tenorite (CuO); r2SCAN+U; energy gain ΔE of the spin-spiral (SS) state vs. the lowest collinear state 0.0 meV per magnetic atom; spin-spiral twist rate q 0 ° per nm; angle away from parallel or antiparallel alignment for the spiral's nearest rotating spins 0.00 deg
CaCuVO4(OH) (P212121); r2SCAN; energy gain ΔE of the spin-spiral (SS) state vs. the lowest collinear state 1.1 meV per magnetic atom; spin-spiral twist rate q 220 ° per nm; real-space periodicity of the spiral magnetic order 16 Å; angle away from parallel or antiparallel alignment for the spiral's nearest rotating spins 63 deg
Mg2VO3 (P-3m1); r2SCAN+U; energy gain ΔE of the spin-spiral (SS) state vs. the lowest collinear state 9.7 meV per magnetic atom; spin-spiral twist rate q 805 ° per nm; real-space periodicity of the spiral magnetic order 4 Å; angle away from parallel or antiparallel alignment for the spiral's nearest rotating spins 60 deg